Simulation summary

When Tc in dilute solid solution in Zr₄N (space group No. 64) is calculated with DFT (r2SCAN), the Tc solution enthalpy is 1.30 eV, the technetium solution energy E_sol at saturation is 2.27 eV and the volume change per Tc solute atom is -9.4 Å³.